Task: estimate the DFT-r2SCAN result for the 99Ru Mössbauer spectrum of La3Ru2Si4 in C2/m.
Answer: Ru Mössbauer shift δ (w.r.t. Ru metal) -0.26 mm/s, Mössbauer quadrupole coupling of ruthenium 0.17 mm/s, Ru-site V<sub>zz</sub> 2.16 ×10²¹ V/m² and asymmetry parameter of the electric field gradient at Ru 0.94

Q: What does DFT-r2SCAN give for the Mössbauer hyperfine parameters of 99Ru in hexagonal Y<sub>3</sub>RuAl<sub>3</sub>Sn<sub>2</sub> in #189?
A: The Ru Mössbauer shift δ (w.r.t. Ru metal) is -0.22 mm/s, the Mössbauer quadrupole coupling of ruthenium is 0.01 mm/s, the Ru-site V<sub>zz</sub> is 0.084 ×10²¹ V/m² and the asymmetry parameter of the electric field gradient at Ru is 0.00.

Q: What does DFT-r2SCAN give for the 99Ru Mössbauer spectrum of La6RuZn5 in Immm?
A: The Ru Mössbauer shift δ (w.r.t. Ru metal) is 0.09 mm/s, the Mössbauer quadrupole coupling of ruthenium is 0.29 mm/s, the Ru-site V<sub>zz</sub> is 3.72 ×10²¹ V/m² and the asymmetry parameter of the electric field gradient at Ru is 0.56.

Task: estimate the DFT-r2SCAN result for the 99Ru Mössbauer spectrum of CuRuF7 in Imma.
Answer: Ru Mössbauer shift δ (w.r.t. Ru metal) 0.03 mm/s, Mössbauer quadrupole coupling of ruthenium -0.79 mm/s, Ru-site V<sub>zz</sub> -10.2 ×10²¹ V/m² and asymmetry parameter of the electric field gradient at Ru 0.11